First-principles data

W3Au in No. 225 by PBEsol -> ΔE_f 0.5 eV atom⁻¹